| Compound | Space group | Case | Method | Remark | Result |
|---|---|---|---|---|---|
| tetragonal ZrZnCu<sub>2</sub>Se<sub>4</sub> | I-42m, No. 121 | - | DFT-PBEsol | without LO-TO splitting | highest zone-center phonon 262 cm-1 |
| tetragonal Pd<sub>8</sub>B<sub>3</sub>C | P422, No. 89 | - | hybrid DFT (HSE06) | - | formation energy 0.1 eV/atom |
| orthorhombic TlRb<sub>2</sub>I<sub>3</sub> | Immm, No. 71 | - | PET-OMat-S (machine-learned potential) | without LO-TO splitting | highest zone-center phonon 77 cm-1 |
| HfSnO4 | I-4m2 | - | mBEEF | - | volume 14 Å³/atom |
| cubic FeCrW<sub>2</sub> | Fm-3m, No. 225 | - | WC | doubtful: the run may have ended in a false, metastable or unconverged electronic or spin state | magnetic moment 0.0 μB/atom |
| Pd8Al | I4/mmm | - | GFN1-xTB (tight binding) | - | shear modulus (Hill average) 21.26 GPa; Young's modulus (Hill average) 60.66 GPa; elastic constant C11 176.8 GPa; elastic constant C12 108.2 GPa; elastic constant C13 131.1 GPa; elastic constant C33 148.6 GPa |
| rhombohedral PbSi<sub>7</sub>C<sub>8</sub> | R3m, No. 160 | - | hybrid DFT (HSE06) | - | calculated band gap 0.8 eV |
| orthorhombic GaRe<sub>5</sub> | Cmmm, No. 65 | +3% biaxial strain parallel to (100) | DFT (r2SCAN) | - | lattice constant a 3.846 Å; lattice constant b 11.36 Å; lattice constant c 4.126 Å; density 18.43 g/cm³; mean distance to the nearest neighbour 2.665 Å; shortest distance from Re to its first shell of neighbours 2.575 Å |
| cubic Ti<sub>4</sub>BN<sub>3</sub> | Pm-3m, No. 221 | - | r²SCAN+SOC | - | calculated band gap 0.0 eV |
| cubic AgPtZrMg | F-43m, No. 216 | - | DFT-PBEsol | - | formation energy -0.6 eV/atom |
| tetragonal Co<sub>2</sub>KAs<sub>2</sub> | I4/mmm, No. 139 | - | PET-OMat-S (machine-learned potential) | - | volume 20 Å³/atom |
| monoclinic Sn<sub>4</sub>Ag<sub>4</sub>CaBa<sub>3</sub> | C2, No. 5 | - | BLYP | doubtful: it includes the strain energy of another functional's geometry | formation energy -0.5 eV/atom |